formula & space group & case & functional & remark & result \\
\hline
β-Si3N4 & P63/m & interstitial C, net spin 1 μB at charge -3 and 0 μB at charge -4, in a metastable form at charge -3 & r2SCAN & one charge is never the lowest (negative U); the same atoms are lower as another defect; an unsure charge correction; such energies were too low in their lab check & vertical photoionization energy for electron emission from charge state -4 2.68 eV; E$_{em}$ for hole capture at q = -4 (vertical, if radiative) 2.31 eV; vertical optical transition energy for hole ionization at q = -3 4.95 eV \\
Re single atom on defective free-standing 1H-MoSe$_2$ monolayer with one missing Mo atom & - & where it lands & r2SCAN+rVV10 & this method missed its lab check & out-of-plane distance from the centre plane of the sheet 0.00 angstrom \\
Fe & Im-3m, No. 229 & in shear on (110) along [1-10], other stresses relaxed & PBEsol & not checked against measurements; functionals differ widely for this metal & critical engineering shear strain at the stress peak 21 % \\
Al & Fm-3m, No. 225 & Si randomly substituted for Al, 2.9 per 100 lattice sites, atoms at rest, averaged over directions & r2SCAN + Kubo-Greenwood on PBEsol geometries & not checked against measurements & residual resistivity ρ$_0$ 2.0 μΩ-cm; residual electrical resistivity normalized by defect concentration 0.69 μΩ cm per % of sites \\
α-cristobalite SiO2(101) with 4.9 single silanols per nm² & - & band of the bend of OH bonded to Si (mixed with the motion of the slab's own bonds; Si-O stretch of OH bonded to Si; the higher in wavenumber of 2 such; 5 modes per cell) at the reacting site before the step O-H* + Si(nPr)(OMe)3 → O-Si(nPr)(OMe)2* + MeOH, 1.6 nm² cell & r2SCAN+rVV10 & such values missed their lab check in r2SCAN+rVV10 & lower end of the band's harmonic frequency range 950 1/cm; position of the band's highest-lying mode in the harmonic approximation 984 1/cm; harmonic infrared absorption frequency for surface-normal polarisation 951 1/cm; harmonic vibrational frequency (E ∥ surface) 966 1/cm \\
an adlayer of atomic H on Al-terminated Al3Ta(110) & - & 1.4 nm² cell & r2SCAN+rVV10//rev-vdW-DF2 & not checked against measurements & mean energy of formation per adsorbate from H$_2$(g) at 0.7 per nm² 0.05 eV; mean energy of formation per adsorbate from H$_2$(g) at 6.5 per nm² -0.16 eV; mean energy of formation per adsorbate from H$_2$(g) at 8.6 per nm² -0.18 eV; mean energy of formation per adsorbate from H$_2$(g) at 10.8 per nm² -0.18 eV; mean energy of formation per adsorbate from H$_2$(g) at 12.9 per nm² -0.18 eV \\
bare Cu(111) & - & ordered monolayer of the amine C8H19N (R-NH2 → RNH2*, R = octyl), 3.64 molecules per nm², 1 per cell & rev-vdW-DF2 & this kind of calculation missed its lab check; such tilts were far too large & chain tilt with respect to the substrate normal 54 ° \\
MnP-type NiSi(010)/7 C atoms per nm²/MnP-type NiSi(010) junction & - & listed from the bottom up, close-packed rows parallel & r2SCAN + Landauer transport & this method missed its lab check on sharp joins of pure metals; an idealized interface; a lower structure may exist & RA product 3.05 fΩ m²; mean reflection coefficient for electrons 62.9 %; areal Landauer conductance 0.2065 ×10¹⁵ S/m² \\
interstitial Co in borosilicate glass at 4 B : 15 Si & - & charge -1, mean over cells' lowest sites & r2SCAN & this method missed its lab check; the glass is a bond-switching model & separation of the cobalt atom from its closest neighbor 1.98 angstrom \\
surface reaction CH$_3$C(ads) → CH$_3$(ads) + C(ads) on Ru/Si-terminated, CsCl-structured RuSi(110) & - & - & harmonic transition-state theory on rev-vdW-DF2 & this method missed its lab check on barriers & log10 of the forward rate constant in s⁻¹ at 200 °C -5.2; log10 of the forward rate constant in s⁻¹ at 300 °C -2.0; log10 of the forward rate constant in s⁻¹ at 400 °C 0.2; log10(k$_{rev}$/s⁻¹) at 300 °C, per site at unit coverages 4.7 \\
interstitial carbon at the asymmetric 48.9° Σ51 boundary (1 -4 0)/(-10 -2 7) in body-centred cubic molybdenum & - & site ranked 64 of 123 from the most stable by a learned potential, 0.81 solute atoms per nm² & r2SCAN & - & smallest distance between an carbon atom and any molybdenum atom 2.01 angstrom; net Bader charge of the C solute atom -1.47 e; Voronoi polyhedron volume of the C impurity 10.0 Å³ \\
Cl-atom loss on electron ionization of gaseous MoSCl$_3$ (products: MoSCl$_2$⁺ + Cl + 2 e⁻) & - & - & ωB97M-V//ωB97X-D3(BJ) & not checked against measurements & thermodynamic threshold energy at 0 K 12.11 eV \\
gas-phase reaction BH2OC(CH3)(CHC(CH3)(O)) → BHOC(CH3)(CHC(CH3)(O)) + H & - & - & RPBE//PBE0-D3(BJ) & not checked against measurements & reaction enthalpy at 298 K 230.5 kJ/mol \\
amorphous In-Ga oxide (In:Ga = 2:1) & - & O atom (bonded to 2 In and 1 Ga; 3.06 Å from the defect) at an O vacancy holding one H (charge -1; as H on metal; the missing O was bonded to 2 In and 1 Ga; nearest metals In at 1.8 Å, In at 2.2 Å, Ga at 2.9 Å, Ga at 3.2 Å and Ga at 3.2 Å) & LAK on r2SCAN geometries & such values missed their lab check; a learned potential made the glass; it may ionize in a larger cell; metals trap two of the electrons, and in HSE06 such forms are almost never as stable as charge +1 & ¹⁷O quadrupole coupling C_Q (eQV_zz/h) 5.73 MHz \\
pair of neutral Na and Te atoms in vacuum & - & lowest electronic state found, spin-unrestricted & scalar-relativistic r2SCAN & - & ⟨S**2⟩ at r = 1.3 Å 0.76; ⟨S**2⟩ at r = 1.4 Å 0.76; ⟨S**2⟩ at r = 1.5 Å 0.76; ⟨S**2⟩ at r = 1.6 Å 0.76; ⟨S**2⟩ at r = 1.8 Å 0.76; ⟨S**2⟩ at r = 2 Å 0.76 \\
(Gd, Ta) co-doped monoclinic Hf$_{0.5}$Zr$_{0.5}$O$_2$ (P21/c) with 12.5% Gd and 12.5% Ta on the cation sites & - & stress-free, one quasi-random Hf12Zr12Gd4Ta4O64 cell & LDA & not checked against measurements & energy relative to the polar o-phase (Pca2_1) -23.1 meV per formula unit \\
gas-phase insertion Pt(MeCp)(CH3)3 + SiCl2 → Pt(SiCl2CH3)(MeCp)(CH3)2 & - & - & r2SCAN-D4//ωB97X-D3(BJ) & the same calculation in ωB97M-V missed its lab check on activation energies & enthalpic barrier at 298 K from infinitely separated reactants along the singlet reaction path 64.6 kJ/mol \\
isolated Ti⁰–Ti⁰ atom pair & - & lowest electronic state found, head-on collision, by centre-of-mass energy & scalar-relativistic r2SCAN & not checked against measurements; r2SCAN's free Ti atom has a configuration that isn't the lowest in CCSD(T) & closest-approach distance at 1 eV 1.546 angstrom; closest-approach distance at 3 eV 1.470 angstrom; closest-approach distance at 10 eV 1.329 angstrom; closest-approach distance at 30 eV 1.147 angstrom; closest-approach distance at 100 eV 0.909 angstrom \\
interstitial hydrogen in amorphous InGaZnO$_4$ & - & - & r2SCAN & a learned potential made the glass; not checked against measurements; in r2SCAN it would probably ionise first at some sites & standard deviation of the minimum single-jump activation energy across sites (H hopping among metals, charge -1) 0.33 eV \\
aniline adsorbed on GaN(0001), with OH on three in four of the top Ga atoms and H2O on the rest & - & coverage 0.95 per nm², reacted: C6H8N (with H from the surface, unbound) & rev-vdW-DF2//r2SCAN+rVV10 & not checked against measurements; the slab has an unscreened polarization field; the surface is metastable, as it has a lower form; other products may be lower & reactive adsorption energy from the gas (negative if exothermic) -0.86 eV \\
5-layer stack of BN in Ab Ba Cb Bc Cb stacking & - & sites lettered from the bottom, anions in capitals & rev-vdW-DF2 & not checked against measurements & vertical distance between the adjacent surface atomic planes of layers 1 and 2, counted from the bottom 3.288 angstrom; vertical distance between the adjacent surface atomic planes of layers 2 and 3, counted from the bottom 3.259 angstrom; vertical distance between the adjacent surface atomic planes of layers 3 and 4, counted from the bottom 3.271 angstrom; vertical distance between the adjacent surface atomic planes of layers 4 and 5, counted from the bottom 3.284 angstrom \\
gas-phase dissociative electron attachment e⁻ + SiMeI3 → SiMeI2⁻ + I & - & - & PBE0-D3(BJ)//ωB97X-D3(BJ) & not checked against measurements & thermodynamic threshold energy at 0 K 0.55 eV \\
HfCl$_4$ on hydroxylated m-HfO$_2$ (-111) with 2.3 on-top OH, 2.3 bridging OH and 2.3 co-adsorbed H$_2$O molecules per nm² & - & coverage 0.76 per nm², intact & ωB97M-V//r2SCAN+rVV10 & not checked against measurements; a bond of the surface opens & binding energy to the surface (negative if bound) -3.05 eV \\
the reaction SiHF3* → SiHF2* + F* on Si-terminated TaSi2(10-12) & - & - & harmonic transition-state theory on r2SCAN+rVV10//rev-vdW-DF2 & the same calculation in rev-vdW-DF2 missed its lab check on barriers; a lower path, on which other bonds change too, may exist & log10 of the forward rate constant in s⁻¹ at 200 °C 2.9; log10 of the forward rate constant in s⁻¹ at 300 °C 4.4; log10 of the forward rate constant in s⁻¹ at 400 °C 5.5; log10(k$_{rev}$/s⁻¹) at 300 °C, per site at unit coverages 4.2; log10 of the reactive sticking probability at 300 °C -8.6 \\
rocksalt-phase Ga$_{0.75}$Sc$_{0.25}$N, O on 6.25% of anion sites, compensating cation vacancies on 2.08% of cation sites & - & stress-free, one quasi-random Ga35Sc12N45O3 cell & r2SCAN+rVV10 & - & effective coordination of Ga atoms 5.8; mean bond distance of Ga to its bonded neighbours 2.116 angstrom; effective coordination of Sc atoms 5.9; mean bond distance of Sc to its bonded neighbours 2.185 angstrom; effective coordination of N atoms 5.8; mean bond distance of N to its bonded neighbours 2.132 angstrom \\
BaGe & Cmcm, No. 63 & r2SCAN structure, axes c < a < b & r2SCAN & - & ballistic conductance per unit area across the (001) plane 0.141 ×10¹⁵ S/m²; ballistic conductance per unit area across the (100) plane 0.0965 ×10¹⁵ S/m²; ballistic conductance per unit area across the (010) plane 0.0449 ×10¹⁵ S/m²; ballistic conductance per unit area across the (110) plane 0.0933 ×10¹⁵ S/m²; ballistic conductance per unit area across the (101) plane 0.127 ×10¹⁵ S/m²; ballistic conductance per unit area across the (011) plane 0.134 ×10¹⁵ S/m² \\
the reaction SiH2Cl* → SiH2* + Cl* on Ni(111) & - & - & r2SCAN+rVV10//rev-vdW-DF2 & not checked against measurements & reaction energy for separately adsorbed reactants and products -0.41 eV \\
solid Zn4(OtBu)4(Et)4 & - & molecular crystal, space group P-1, 2 formula units per primitive cell, an ordered model of a disordered crystal & rev-vdW-DF2 & - & ⟨Zn–C⟩ 1.977 angstrom; ⟨Zn–O⟩ 2.099 angstrom; minimum intermolecular H–H distance 2.19 angstrom; smallest intermolecular C–H separation 2.79 angstrom; minimum intermolecular C–C distance 3.47 angstrom \\
aqueous species In(C$_3$H$_4$N$_2$)$_2$(H$_2$O)$_4$³⁺ & - & octahedral, singlet, ligand bound by 2 ring N, protonated at ring N ×2; ligand, in any protonation state: imidazole & B3LYP-D4/C-PCM with 12 explicit outer waters & - & d$_{av}$(In–N_ring) 2.196 angstrom; mean In–O(water) bond distance 2.228 angstrom; number of solute–H···OH₂ hydrogen bonds to the outer waters 9; number of hydrogen bonds accepted from outer-sphere water molecules 0.00 \\
amorphous In-Ga-Zn-O (In:Ga:Zn = 1:4:1) & - & O atom (bonded to 3 Ga; 3.14 Å from the defect) at an O vacancy (charge +2; the missing O was bonded to 1 In and 2 Ga; nearest metals Ga at 2.6 Å, In at 2.7 Å, Ga at 3.1 Å, Ga at 3.3 Å and Zn at 3.4 Å) & HSE06 on r2SCAN geometries & such values missed their lab check; a learned potential made the glass; includes a lasting rearrangement of the glass & ¹⁷O quadrupole coupling C_Q (eQV_zz/h) 6.80 MHz \\
wz-AlN with a cation-site In concentration of 8.33% & - & (0001) film at -2% biaxial strain, one quasi-random Al44In4N48 cell & HSE06 on r2SCAN+rVV10 geometries & this method missed its lab check & calculated E$_g$ (counting any defect levels) 5.0 eV \\
amorphous InZnO_x (In/Zn = 1/1) & - & In atom (bonded to 5 O; to 6 O without the defect; 2.56 Å from the defect) at an O vacancy holding one H (charge +1; as H on metal; the missing O was bonded to 3 In and 1 Zn; nearest metals Zn at 1.9 Å, In at 2.2 Å, In at 2.6 Å, In at 2.7 Å and Zn at 2.7 Å) & r2SCAN & not checked against measurements; a learned potential made the glass; without the cell's charged background, about 0.2 eV higher per unit of positive charge; with the core hole its sign may differ & In 1s binding energy shift without final-state effects, relative to the In average in the defect-free film 0.05 eV; In 1s binding energy shift without final-state effects, relative to the same atom in the absence of the defect 0.26 eV \\